First-principles data

RPBE predicts that a Si dangling bond (two O neighbors and one Si neighbor) near the interface between SiO$_{2}$ and Si$_{0.75}$Ge$_{0.25}$(110) pseudomorphically strained to Si (1.4 Å into the amorphous SiO2 from interface 1, total charge 0, reaction: Si-H + NH3 → Si-NH2 + H2) (remark: one path at one site in one model; an end point may not be fully relaxed; more than one step, with one saddle converged; not checked against measurements) has an energy of the transition state relative to the neutral passivated site alone and NH3 in the gas of 1.93 eV.